1. Mo1 Te4 W1 (P-3m1, trigonal), +1.5% biaxial strain in the (0001) plane: rev-vdW-DF2 εzz (z normal to the (0001) plane) -0.761 %
2. SnSi6C7 (R3m), +3% biaxial strain in the (0001) plane: DFT-r2SCAN εzz (z normal to the (0001) plane) -0.591 %